Calculated properties

We ran DFT-PBEsol on Bi_Zn (site 3 of 3) in alpha-Zn₃P₂ (site fraction 1/24) and found that its substitutional energy is 1.85 eV.

When Sn_In (site 1 of 2) in Pd₁₂CuIn₃ (P4/mmm, no. 123) (site fraction 1/6) is calculated with PET-MAD-S 1.6 (machine-learned potential), the substitutional energy is -0.14 eV.

We ran r²SCAN+rVV10+SOC on In_W in WB (C2/c, no. 15) (site fraction 1/14) (remark: doubtful: it includes the strain energy of another functional's geometry) and found that its substitutional energy is 3.94 eV.

When Cr substituting for Mn in MnAl6 (Cmcm) (1 in 4) is calculated with DFT-PBEsol, the substitutional energy is 0.74 eV.